Simulation summary

## InAl3As4 in P-43m, interstitial H, an ordered alloy
DFT-r2SCAN results
QTAIM charge of the H atom with the defect in the +1 charge state: -0.31 e
QTAIM charge of the H atom with the defect in the -1 charge state: -0.82 e

## cubic InAl₃P₄ (indium aluminum phosphide) in P4̄3m, Hᵢ, ordered alloy
DFT-r2SCAN results
QTAIM charge of the H atom with the defect in the +1 charge state: -0.55 e
QTAIM charge of the H atom with the defect in the -1 charge state: -0.77 e